| Compound | Space group | Functional | Remark | Formation energy [eV per atom] |
|---|---|---|---|---|
| SrIn | Pm-3m | PET-OMAD-S (machine-learned potential) | - | -0.45 |
| Au3NbTe4 | Imm2 | DFT-r2SCAN | - | -0.15 |
| Sn2V2SSe7 | P3m1 | r2SCAN+D3(BJ) | - | -0.43 |
| 2H-MoSSe | P63mc | LAK | doubtful: it includes the strain energy of another functional's geometry | -0.52 |
| LaFe2Si | P6_3/mmc | DFT-PBEsol | - | -0.37 |
| Hg3SeTe2 | I-4m2 | PET-MAD-S 1.6 (machine-learned potential) | - | -0.22 |
| MgHfN2 | I41/amd | AM05 | doubtful: it includes the strain energy of another functional's geometry | -1.52 |
| Ca3Sc3Si2TaO14 | P321 | rSCAN | doubtful: it includes the strain energy of another functional's geometry | -3.47 |
| Ca6AlGaO2 | Fm-3m | DFT-r2SCAN | - | -1.46 |
| WTiO4 | I4_1md | DFT-PBEsol | - | -2.52 |
| zirconium digermanide | P6_222 | RPA@r2SCAN | - | -0.51 |
| SnGe11Si2 | R3m | SOGGA | doubtful: it includes the strain energy of another functional's geometry | 0.03 |